Calculated properties

According to PBEsol, CaRuO3 [Pnma] (-1.6% uniaxial strain along [100]) has a DOS within ~0.4 eV of E$_F$ of 0.668 states/eV per atom, an electron spin polarization in an energy window around E$_F$ of -13.04 %, a largest atomic spin magnetic moment of 0.634 μB, a strain energy per atom of 1.471 meV/atom and a σ (uniaxial, tension positive) of -2.554 GPa.